formula & symmetry & theory & calculated band gap with spin-orbit coupling [eV] & experiment \\
\hline
LaAuInGa & F$\bar{4}$3m, cubic & r2SCAN & 0.00 & - \\
LuPa2O6 & Immm & r2SCAN & 0.00 & - \\
Hf2ZrCu4Si4 & Immm & r2SCAN & 0.00 & - \\
PuZn2 & Fd-3m & r2SCAN & 0.00 & - \\
Mn$_5$Ir & C2/m, monoclinic & r2SCAN & 0.00 & - \\
Ta2Nb10Sn3As & Pmmm & r2SCAN & 0.00 & - \\
HfZrAs$_2$S$_2$ & Imm2, orthorhombic & HSE06 & 0.00 & - \\
Y$_2$InTe$_4$ & Fd$\bar{3}$m, cubic & HSE06 & 0.00 & - \\
BaBiO3 & R-3 & HSE06 & 0.00 & - \\
Ag2HgF5 & C2/c & r2SCAN & 0.00 & - \\
LaY$_2$AcSe$_4$ & P2/m, monoclinic & r2SCAN+rVV10 & 0.00 & - \\
HfCoAl & P$\bar{6}$2m, hexagonal & r2SCAN & 0.00 & - \\
Ba$_8$As$_3$PI$_4$ & R$\bar{3}$m, rhombohedral & r2SCAN+rVV10 & 1.35 & - \\
Pt8In & I4/mmm & r2SCAN & 0.00 & - \\
half-Heusler ZrRuSb & - & r2SCAN & 0.00 & - \\
HgAsP & P$\bar{1}$, triclinic & r2SCAN+rVV10 & 0.00 & - \\
LaBi$_2$Cu$_2$O$_4$Se$_2$ & I4/mmm, tetragonal & r2SCAN+rVV10 & 0.00 & - \\
Yb$_2$FeC$_4$ & Ibam, orthorhombic & r2SCAN & 0.00 & - \\
A15 Ta3Ge & Pm-3n & r2SCAN & 0.00 & band gap = 0 eV (A15 (Cr3Si type), a metal, no gap) \\
GdCuI & C2/m, monoclinic & r2SCAN+rVV10 & 0.00 & - \\
Yb$_3$SbBr$_3$ & Pm$\bar{3}$m, cubic & r2SCAN+rVV10 & 0.00 & - \\
Sr3Al2Sn3 & Cmcm & HSE06 & 0.00 & - \\
Nb2WAu & Cmmm & r2SCAN & 0.00 & - \\
Tl$_3$Pb$_2$PuTe$_6$ & C2/m, monoclinic & r2SCAN+rVV10 & 0.00 & - \\